DFT results

With SevenNet-l3i5+D3(BJ) (machine-learned potential), we obtain for Hf₂N₂O (P2) an energy relative to the ordered P2/c structure of -0.803 meV/atom.